{"compound": "Y6C2NTe3", "space_group": "C2/m", "system": "(010) slab, 5.6 Å thick film", "method": "GGA-PBEsol", "work function [eV]": 3.38}
{"compound": "BaPtGa3", "space_group": "I4mm", "system": "(100) slab, 6.7 Å thick film", "method": "r²SCAN", "work function [eV]": 3.49}
{"compound": "NbWAl6", "space_group": "C2/m", "system": "(010) surface, 7.7 Å film", "method": "GGA-PBEsol", "work function [eV]": 4.49}
{"compound": "Ta2Te3", "system": "sheet", "method": "v2-sregTM", "work function [eV]": 4.76}
{"compound": "Sc2Cu2In", "space_group": "P4/mbm", "system": "(100) slab, 10.7 Å thick film", "method": "HSE", "work function [eV]": 3.52}
{"compound": "BaAuGe", "space_group": "P-6m2", "system": "(11-20) slab, 11.1 Å thick film", "method": "HSE", "work function [eV]": 3.27}
{"compound": "Mg2Co3Ga", "system": "slab cut parallel to the (10-10) plane, thickness ≈ 8 Å, indices referred to the ordered cell", "method": "GGA-PBEsol", "work function [eV]": 3.87}
{"compound": "Y2Ni2Se", "space_group": "R-3m", "system": "(10-11) slab, 13.4 Å thick film", "method": "HISS", "work function [eV]": 2.89}
{"compound": "ZrTaSi", "space_group": "I4/mmm", "system": "(001) slab, 7.3 Å thick film", "method": "HSE03", "remark": "doubtful: the k-mesh, or the interpolation on it, may be too coarse", "work function [eV]": 3.05}
{"compound": "Mn4GaAl5", "space_group": "C2/m", "system": "(100) surface, 11.8 Å film", "method": "HSE", "work function [eV]": 4.44}
{"compound": "ordered TaW0.2Mo0.8", "space_group": "P4/mmm", "system": "(110) slab, 6.8 Å thick film", "method": "HISS", "work function [eV]": 4.93}
{"compound": "LiO3", "space_group": "Imm2", "system": "(100) slab, 8.2 Å thick film", "method": "HSE", "work function [eV]": 5.64}
{"compound": "NiCu5Al6", "space_group": "Cmmm", "system": "(010) slab, 6.2 Å thick film", "method": "GGA-PBEsol", "work function [eV]": 4.69}
{"compound": "La6CSb2", "space_group": "Fm-3m", "system": "(111) slab, 17.3 Å thick film", "method": "HSE", "work function [eV]": 2.78}
{"compound": "LaSc5Zn4", "space_group": "P4/mmm", "system": "(110) slab, 7.0 Å thick film", "method": "GGA-PBEsol", "work function [eV]": 3.64}
{"compound": "Fe7Co", "space_group": "P-6m2", "system": "(11-20) slab, 3.6 Å thick film", "method": "GGA-PBEsol", "remark": "doubtful: the cells may differ in a second way, such as a distortion that only some of them made, so their differences needn't come from the stated change", "work function [eV]": 3.96}
{"compound": "FeCoNi", "system": "(001) film, about 11 Å thick (on the ordered crystal's own axes), with Al for the outermost Fe", "method": "r²SCAN", "work function [eV]": 4.23}
{"compound": "YMn2PN", "space_group": "Cmcm", "system": "(100) slab, 7.1 Å thick film", "method": "HSE12s", "remark": "doubtful: this k-mesh is coarse for a metal", "work function [eV]": 3.28}
{"compound": "MnP-type PdGe", "space_group": "Pnma", "system": "(110) slab, 4.5 Å thick film", "method": "SOGGA", "work function [eV]": 4.67}
{"compound": "Ba3Au2Ge4", "system": "slab cut parallel to the (001) plane, ≈9-Å-thick layer with the outermost Ba substituted by La, indices in the ordered crystal's lattice basis", "method": "rev-vdW-DF2", "work function [eV]": 4.07}
{"compound": "Zr3W3N4", "space_group": "C2", "system": "(100) slab, 3.9 Å thick film", "method": "HSE12s", "work function [eV]": 3.22}
{"compound": "Ru6Al5P", "space_group": "Immm", "system": "(001) slab, 12.5 Å thick film", "method": "r²SCAN+D3(BJ)-ATM", "work function [eV]": 4.73}
{"compound": "CaNiPN", "system": "(100) film, about 7 Å thick (on the ordered crystal's own axes), with Pb for the outermost Ca", "method": "GGA-PBEsol", "work function [eV]": 3.56}
{"compound": "YNiGeSi", "space_group": "Cmcm", "system": "(001) slab, 6.0 Å thick film", "method": "GGA-PBEsol", "work function [eV]": 4.23}
{"compound": "Pt2Ag", "system": "(11-20) film, about 12 Å thick ({110} on the underlying cubic axes), with Au for the outermost Ag", "method": "r²SCAN", "work function [eV]": 5.21}
{"compound": "BaPb3", "space_group": "R-3m", "system": "(0001) slab, 22.6 Å thick film", "method": "GGA-PBEsol", "work function [eV]": 3.17}
{"compound": "ZrNi4P2", "space_group": "P4_2/mnm", "system": "(001) slab, 8.9 Å thick film", "method": "LDA", "work function [eV]": 4.71}
{"compound": "VTa2NbC4", "space_group": "R3m", "system": "(11-20) slab, 6.2 Å thick film", "method": "HISS", "work function [eV]": 4.28}
{"compound": "MgAg5Ga6", "space_group": "C2/m", "system": "(010) slab, 13.2 Å thick film", "method": "GGA-PBEsol", "work function [eV]": 4.39}
{"compound": "CaPdBN", "space_group": "P4/nmm", "system": "(100) slab, 5.6 Å thick film", "method": "GGA-PBEsol", "work function [eV]": 3.19}
{"compound": "Y2ZrZn3", "space_group": "P-3m1", "system": "(10-10) slab, 12.6 Å thick film", "method": "r²SCAN", "work function [eV]": 3.11}
{"compound": "Mg4Pt2Ga3", "system": "slab cut parallel to the (100) plane, thickness ≈ 14 Å, indices referred to the ordered cell", "method": "rVV10", "work function [eV]": 3.34}